Within DFT-r2SCAN, neutral interstitial selenium in Zn6S4SeTe (space group Cm) (36-atom host supercell, chemical potentials taken from the elemental phases) is found to have a formation energy of 2.4 eV.
Within DFT-r2SCAN, a neutral aluminum antisite on the iridium site in Ir-Ag-Cu-Al compound IrAgCu2Al4 (space group P3m1) (calculated in a cell of 32 atoms) is found to have a N(E) within ~0.4 eV of EF of 0.246 states/eV per atom.